Simulation summary

According to DFT (r2SCAN), RbMgAlF6 (Imma, orthorhombic) has a splitting of the top two valence bands of 0.00 eV.
At the DFT (r2SCAN) level, CsKTeO3 (P-3m1, trigonal) shows a splitting of the top two valence bands of 0.00 eV.